Calculated properties

crystal & space group & case & theory & calculated band-gap energy [eV] & observed \\
\hline
In₂AlN₃ & P3̄m1, No. 164 & shear strain of +4.5% between the [0001] and [112̄0] directions & PBEsol+D3 & 1.0 & - \\
zinc-blende AlP & F-43m & -4.5% biaxial strain in the (001) plane & DFT-HSE06 & 1.9 & unstrained AlP (F-43m): band gap 2.5 eV (300 K) \\
zinc blende GaP & F4̄3m, No. 216 & P = 2 GPa & DFT-PBE & 1.5 & GaP (cubic, F-43m) at ambient pressure: band gap 2.26 eV (300 K) \\
ZrCO₄ & I4₁/amd, No. 141 & - & DFT-PBEsol & 4.2 & - \\